{"compound": "Si(100)-(2×1), with one H on each dimer atom", "system": "etch step H2O2(g) → H2O (near the surface, with no covalent bond to it) + O (on its neighbour Si and the site's own Si), with the surface's Si-Si (the named bond) parted (the first reaction of H2O2 near the Si-Si back bond of (*Si)2Si(OH)2; once the site has reacted with 1 H2O), 1.18 nm² cell", "method": "r²SCAN+rVV10", "O···O separation in the transition state, a bond that is broken [Å]": 1.64, "lower bound for the TS imaginary mode (magnitude) [1/cm]": 363}